Simulation summary

formula	space group	case	method	remark	enthalpy of formation [eV/atom]
AuPtRh₂Mg₄	#166	-	MS0	doubtful: it includes the strain energy of another functional's geometry	-0.69
CdZn₂Se₃	#36	-	r²SCAN	-	-0.81
AuMgF₅	#2	-	HSE	-	-2.19
Sc3Pd2Zn3Ga	P-6	-	vdW-DF-C09	-	-0.64
InCu₃AuPd	#156	-	r2SCAN-L	doubtful: it includes the strain energy of another functional's geometry	-0.09
ordered In₀.₅Ga₀.₅Se₀.₈₇₅Te₀.₁₂₅	#156	-	HSE06+D3(BJ)	doubtful: it includes the strain energy of another functional's geometry	-0.57
MnNa₂TeO₆	#146	FM	GGA-PBEsol	-	-1.61
ZnNiCoTi	#216	-	MS2	doubtful: it includes the strain energy of another functional's geometry	-0.36
Fe₂MoGe	#40	-	PET-OMat-S (machine-learned potential)	-	0.02
NbTl₂Br₂I₄	#139	-	HSE	doubtful: it includes the strain energy of another functional's geometry	-0.79
SnGe₃C	#44	-	GGA-PBEsol	-	0.35
NbRu5C4	P4/mmm	-	r²SCAN	-	0.75
Ag₃Pt₂	#139	-	AM05	-	0.04
AlZr₃Te	#63	-	LDA	-	-0.41
Cu₂MgO₃	#65	-	optB88-vdW	doubtful: it includes the strain energy of another functional's geometry	-1.32
Ca3Hf2Se7	I4/mmm	-	GGA-PBEsol	-	-1.39